Calculated properties

With ωB97M-V/SMD//B3LYP-D4, we obtain for the first transition state in the aqueous cleavage of the W-O bond of WO2(OH)-OWO2OH (a cluster model of WO3) by F⁻ (2 further explicit waters, etchant at 1 mol/L, a path on which the metal first binds the new group; at this point: W-F forms) a W–O(leaving group) Wiberg bond index of 0.94, a q_IAO(central W) of 2.11 e, an IAO-derived partial atomic charge on the O being displaced of -0.82 e and a WBI of the forming W–F bond of 0.06.
With ωB97M-V/SMD//B3LYP-D4, we obtain for the WO2(OH)-OWO2OH cluster model of WO3 at the first transition state of tungsten–oxygen bond scission by HF2⁻ in water (4 further explicit waters, etchant at 1 mol/L, a path on which the metal first binds the new group; at this point: W-F forms and H transfer) a W–O(leaving group) Wiberg bond index of 0.83, a q_IAO(central W) of 2.07 e, an IAO-derived partial atomic charge on the O being displaced of -0.83 e and a WBI of the forming W–F bond of 0.04.